Computed values

| Crystal | Symmetry | Case | Theory | Remark | Result | experimental value |
|---|---|---|---|---|---|---|
| Cu2Mn2AsSb | P4mm | +1.2% uniaxial strain along [001] | LDA | not the ground state | net magnetic moment μ 1.2 μ_B/atom | - |
| Cd5S5SeZn | P31m, No. 157 | - | r2SCAN | - | formation energy from the elements -0.8 eV/atom | - |
| BiGe2Sb3Te8 | Pm, No. 6 | +4.5% shear strain between [100] and [010] | r2SCAN | - | strain energy 3.040 meV atom⁻¹; τ_shear 0.729 GPa | - |
| Co2Ni3Tb | Cmmm, No. 65 | - | PET-OMat-S (machine-learned potential) | - | volume 14 Å3/atom | - |
| Ba2SbI | P4/mmm | +2.4% biaxial strain in the (001) plane, other dimensions held | PET-OMAD-S (machine-learned potential) | without LO-TO splitting | top zone-centre optical mode 109 1/cm | - |
| CdI2-type Se2Sn | - | - | GW (G0W0@PBE) | - | calculated minimum direct energy gap 1.327 eV | smallest direct gap = 1.62 eV (CdI2 type (C6), direct transition, optical absorption) |
| BiSb3SeTe5 | Cm, No. 8 | -3% biaxial strain in the (001) plane | PET-MAD-S 1.6+D3(BJ) (machine-learned potential) | - | volume 31 Å3/atom | - |
| N2TiW | P3m1, No. 156 | - | PBE | - | electronic DOS in a window of about ±0.2 eV centered on the Fermi energy 0.229 states/eV per atom; ⟨vF⟩ 2.480 10⁵ m/s | - |